First-principles data

## CoCuGaHf (space group F-43m)
DFT-r2SCAN results
average cobalt spin moment with its induced spin polarisation included: 1.29 μ_B

## Co5Sb5Ta4 (space group I-4)
DFT-r2SCAN results
elastic modulus c11: 278 GPa
elastic modulus c12: 100 GPa
elastic modulus c13: 96.5 GPa
elastic modulus c33: 296 GPa
elastic modulus c44: 86.0 GPa
elastic modulus c66: 84.6 GPa

## HfNi9Zr2 (space group P4/mmm)
DFT-r2SCAN results
average volume of hafnium atoms by Bader partitioning: 12.0 Å³
average volume of zirconium atoms by Bader partitioning: 12.0 Å³
average volume of nickel atoms by Bader partitioning: 13.0 Å³

## HfRu3Sc2 (space group P4/mmm)
DFT-r2SCAN results
formation enthalpy: -0.69 eV/atom